DFT results

## LaRh$_6$Sb$_4$ (P$\bar{6}$m2, no. 187)
DFT-r2SCAN results
V/N: 18.4 Å³ per atom